[ωB97X-D3(BJ)] prereaction complex for the ligand exchange ScHBr2(g) + AlH3(g) → ScH2Br(g) + AlH2Br(g), spin multiplicity 1: Sc-Br distance (bond that the reaction breaks) = 2.41 Å, Sc-Br Mayer bond order (bond that the reaction breaks) = 1.12, Al-H distance (bond that the reaction breaks) = 1.72 Å, Al-H Mayer bond order (bond that the reaction breaks) = 0.49, Sc-H distance (bond that the reaction forms) = 1.94 Å, Sc-H Mayer bond order (bond that the reaction forms) = 0.47